Computed values

1. α-cristobalite SiO2(101) with 4.9 single silanols per nm², reaction O-H* + VOCl3 → O-VCl3(OH)* (addition across a double bond), 1.63 nm² cell: transition-state theory on ωB97M-V//r2SCAN+rVV10 (remark: not checked against measurements; a lower path may exist) log10 of the rate of crossing the barrier in s⁻¹ (from the gas at 1 Torr, per free site, 100 °C) -10.0, log10 of the rate of crossing the barrier in s⁻¹ (from the gas at 1 Torr, per free site, 200 °C) -7.9, log10 of the rate of crossing the barrier in s⁻¹ (from the gas at 1 Torr, per free site, 300 °C) -6.5, log10 of the rate of crossing the barrier in s⁻¹ (from the gas at 1 Torr, per free site, 400 °C) -5.6, log10 of the rate constant of crossing the barrier in s⁻¹ (from the adsorbed state, 100 °C) -3.4, log10 of the rate constant of crossing the barrier in s⁻¹ (from the adsorbed state, 200 °C) -0.2